[r²SCAN+rVV10] w-AlN with Zn at 6.25% of the metal sites and charge-balancing vacancies at 2.08% of the N sites, zero stress, single Al45Zn3N47 SQS, lowest-energy unconstrained switching path found, 48 f.u. reversed: volume per cation site (at the transition state) = 21.46 Å³, c/a ratio (at the transition state) = 1.614, computed band gap (at the transition state) = 1.5 eV